DFT results

crystal; symmetry; case; functional; remark; result
a-SiO2 terminated by OH at an areal density of 4.1 nm⁻²; -; "band of the Si-O stretch of OH bonded to Si (mixed with the motion of the slab's own bonds; bend of OH bonded to Si; the lower in wavenumber of 2 such; one mode per cell) at the reacting site after the step O-H* + SiH3(NiPr2) → O-SiH3* + HNiPr2, 1.5 nm² cell"; rev-vdW-DF2; "not checked against measurements; one small patch, and a learned potential made the glass; the product may have lower forms"; IIR per cell (E ⊥ surface) 2.9 km/mol
Si0.5Ge0.5(100)-(2×1), with one H on each dimer atom, then modified (added HF: 3.3 per nm²); -; recoil ejection of GeH2 from the surface, kick along the outward normal to the group GeH2 as a whole, which has 2 Ge-Si bonds to the surface and whose Ge lies 3.16 Å below the highest atom, 1.22 nm² cell at 0 K; r²SCAN; not checked against measurements; E_removal (neutral GeH2 to infinite separation, unrelaxed) 4.58 eV
surface scission of the Al–N(CH3)2 bond, Al(N(CH3)2)* → Al* + N(CH3)2*, on CoAl(110) with mixed Al/Co termination; -; -; rev-vdW-DF2; -; "Al–N distance in the transition state, breaking bond 2.45 Å; ν‡ (magnitude of the imaginary frequency, fixed slab) 219 cm-1; transition-state net Bader charge of the adsorbate 0.24 e; ZPE correction to the forward barrier -0.04 eV"
pristine tungsten (110) substrate; -; reacted GaEt3 (split into C4H10Ga (on W) and C2H5 (on W)), coverage 0.88 per nm²; r²SCAN on r²SCAN+rVV10 geometries; other products may be lower; WF after adsorption 3.95 eV
gaseous ZnH(OH); -; name: hydrido(hydroxo)zinc; ωB97X-D3(BJ); -; "center-to-ligand Zn-H separation 1.514 Å; distance between the zinc and oxygen atoms 1.777 Å; bond angle ∠(H–Zn–O) 176 °"
polar orthorhombic (Pca2_1) ZrO2, La on 6.25% of cation sites, compensating O vacancies on 1.56% of O sites, uncompensated O vacancies on 1.56% of O sites; -; stress-free, one quasi-random Zr30La2O62 cell, single domain, axis 1 the long one and 3 along the polarization as counted from fluorite; r²SCAN; "not checked against measurements; the gap is narrow, which makes responses unsure"; "C11 319 GPa; C22 348 GPa; C33 346 GPa; C23 116 GPa; C13 97 GPa; C12 124 GPa"
amorphous InGaZnO4 (cooled at 3 K/ps); -; "O atom (bonded to 2 In and 2 Zn; 3.82 Å from the defect) at interstitial H (charge +1; as a hydroxyl; nearest metals Zn at 2.3 Å, Ga at 2.4 Å, Zn at 2.4 Å, In at 2.6 Å and Zn at 2.7 Å)"; HSE06 on r²SCAN geometries; "such values missed their lab check; a learned potential made the glass"; C_Q(¹⁷O) 2.40 MHz
the aqueous cleavage of the Si-Cl bond of SiCl(OH)2-Cl by F⁻; -; 3 further explicit waters, etchant at 1 mol/L, associative path; PBE0-D3(BJ)/SMD//B3LYP-D4; this method missed its lab check; "Gibbs free energy of the reactant complex relative to the separated reactants at 25 °C -3.6 kJ/mol; Gibbs free energy of the first transition state (Si-F bond formation) relative to the separated reactants at 25 °C 33.7 kJ/mol; ΔGIM relative to the sum of the isolated reactants (adduct intermediate, T = 25 °C) -23.7 kJ/mol; Gibbs energy at 25 °C of the second transition state, where the silicon–chlorine bond breaks, referenced to infinitely separated reactants -18.9 kJ/mol; ΔG of the product complex vs. separated reactants (25 °C) -75.9 kJ/mol"
amorphous In-Ga-Zn oxide (In:Ga:Zn = 2:2:1); -; O atom (bonded to 2 In and 1 Ga at 1.78 to 2.17 Å), defect-free, quenched sample 7; r²SCAN; "such values missed their lab check; a learned potential made the glass"; "C_Q(¹⁷O) 4.69 MHz; asymmetry ηQ of the quadrupole coupling tensor 0.66"
3C-SiC; F-43m; interstitial P; HSE06; "a lower state may be missing; a charge may not be stable; this method missed its lab check on levels"; "0–0 transition energy for hole capture starting from charge state +1 1.21 eV; Franck–Condon shift for hole capture at charge +1 0.98 eV; average phonon energy for hole capture in charge state +1 43 meV; lower-bound Huang-Rhys factor for capture of a hole by the defect with charge +1 22.6; classical nonradiative hole-trapping barrier (defect charge +1 before capture) 0.01 eV"
zinc-blende ZnSe; F-43m; Ni on Zn's site, net spin 2 μB at charge 0 and 1 μB at charge -1; HISS + one-dimensional multiphonon theory with HSE06 coupling; "other routes probably dominate; such values missed their lab check badly, and real capture can be far faster"; σn(T = 300 K) for direct multiphonon capture of an electron at a defect of charge 0 3.6e-24 cm²
the gas-phase reaction SbHCl2 → SbCl2 + H; -; -; ωB97M(2)//PBE0-D3(BJ); -; bond dissociation enthalpy at 298 K 258.6 kJ/mol